{"compound": "monoclinic Cu2GeS3", "system": "(110) surface plane", "method": "r2SCAN+rVV10", "surface formation energy [J m-2]": 0.6}
{"compound": "SbAsSe3", "space_group": "Pnma", "system": "(201) surface plane", "method": "r2SCAN+rVV10", "surface formation energy [J m-2]": 0.3}